We ran GGA-PBEsol on P substituting for Te in Y2Se2Te (space group Immm) (1 in 7) and found that its net spin moment of the cell is 1 μB and its largest spin moment on one atom is 0.517 μB.